[PET-OMat-S (machine-learned potential)] Ni4PdPt3 (space group P4mm, no. 99): formation energy = -0.06 eV/atom
[r²SCAN+rVV10] BaC4Co4Sr (space group I422, no. 97): formation energy = 0.19 eV/atom
[r²SCAN] CuGeZr (space group I4/mmm, no. 139): formation energy = -0.65 eV/atom
[rSCAN] BiCu2InNi2 (space group P-6m2, no. 187) (remark: doubtful: it includes the strain energy of another functional's geometry): formation energy = 0.13 eV/atom
[PET-MAD-S 1.6+D3(BJ) (machine-learned potential)] CsNa2Se4Ta (space group I-42m, no. 121): formation energy = -1.24 eV/atom
[MS-B86bl] AlCuF6Rb (space group P312, no. 149): formation energy = -2.60 eV/atom
[PET-OMat-S (machine-learned potential)] Mg2Pb2Se5Sn (space group I4mm, no. 107): formation energy = -0.73 eV/atom
[r²SCAN] AlIn3N5Y (space group Imm2, no. 44): formation energy = -0.62 eV/atom
[GGA-PBEsol] tetragonal Ge2Lu2O7: formation energy = -2.64 eV/atom
[GGA-PBEsol] Li3MgPd18V2 (space group I4mm, no. 107): formation energy = -0.29 eV/atom
[GGA-PBEsol] FeNi12Sn3 (space group P4/mmm, no. 123): formation energy = -0.18 eV/atom
[LDA] BaSi4Sr (space group P2/m, no. 10) (remark: doubtful: it includes the strain energy of another functional's geometry): formation energy = -0.48 eV/atom